Within r2SCAN, orthorhombic Fe9Al2B9 (space group Cmcm, orthorhombic) is found to have a formation energy ΔEcp relative to the most competing phases of 4 meV per atom and a Fermi-level density of states of 0.31 per eV per atom.
rhombohedral Pr9In2As8 (space group R-3m, rhombohedral) was studied in r2SCAN+rVV10, where its formation energy ΔEcp relative to the most competing phases equals 28 meV per atom and its Fermi-level density of states equals 0.16 per eV per atom.